First-principles data

Task: estimate the rev-vdW-DF2 result for C in place of one Si atom 2.6 Å below the Si-terminated MnP-type RhSi(011) surface (axes b < a < c).
Answer: C z-coordinate relative to the top atoms of the clean slab (positive towards vacuum) -2.57 Å, C offset from the lattice site 0.57 Å, nearest C–Rh separation 1.97 Å, partial charge on C from Bader analysis -0.45 e and maximum host-atom displacement 0.92 Å